{"formula": "amorphous HfO2 with 6.7×10¹⁴ OH/cm²", "case": "reaction [C4H9S]* + HfCpCl3 → Cl* + [C4H9S]Hf(C5H5)Cl2 (HfCpCl3 = trichloro(cyclopentadienyl)hafnium) at a full inhibitor layer of butanethiol (bound by BuSH + OH* → C4H9S* + H2O; 3.3 per nm²), 1.19 nm² cell", "xc": "optB88-vdW//r²SCAN+rVV10", "remark": "not checked against measurements; from a constrained structure, not a true saddle; one patch of a glass that a learned potential made; the constraint may raise the top; the products lie above the transition state", "transition-state energy (relative to the separated reactants) [eV]": -0.34}
{"formula": "clean (110) facet of W", "case": "reaction [C6H5N]H* + Y(MeCp)3 → [C6H5N]Y(MeCp)2* + MeCpH (Y(MeCp)3 = tris(methylcyclopentadienyl)yttrium) at a full inhibitor layer of aniline (bound by aniline → C6H6N* + ½ H2; 2.7 per nm²), 1.48 nm² cell", "xc": "r²SCAN+rVV10", "remark": "not checked against measurements", "transition-state energy (relative to the separated reactants) [eV]": 0.91, "activation barrier (from the adsorbed state) [eV]": 2.00, "reaction energy (from the separated reactants to the adsorbed products) [eV]": 0.06, "reaction energy (from the separated reactants to the separated products) [eV]": 0.84}
{"formula": "amorphous SiO2 with 4.1 OH per nm²", "case": "reaction O-H* + HfCl4 → O-HfCl3* + HCl at a full inhibitor layer of benzoic acid (bound by PhCOOH + OH* → C7H5O2* + H2O; 3.4 per nm²), 1.45 nm² cell", "xc": "ωB97M-V//r²SCAN+rVV10", "remark": "not checked against measurements; one patch of a glass that a learned potential made; the slab has a lower form", "transition-state energy (relative to the separated reactants) [eV]": 0.76, "activation barrier (from the adsorbed state) [eV]": 1.88, "shift of the transition-state energy by the inhibitor (inhibited less uninhibited surface, each at its best site) [eV]": 1.47, "reaction energy (from the separated reactants to the adsorbed products) [eV]": 0.64, "reaction energy (from the separated reactants to the separated products) [eV]": 0.31}
{"formula": "clean (111) facet of Cu", "case": "reaction C6H9* + H2 → BuCCH + H* at a full inhibitor layer of 1-hexyne (bound by BuCCH → C6H9* + ½ H2; 6.1 per nm²), 1.48 nm² cell", "xc": "optB88-vdW//r²SCAN+rVV10", "remark": "r2SCAN+rVV10 missed its lab check on layers' densities and losses; a higher saddle may lie on the way; a lower path may exist", "transition-state energy (relative to the separated reactants) [eV]": 1.41, "largest barrier from a minimum on the path itself [eV]": 1.17}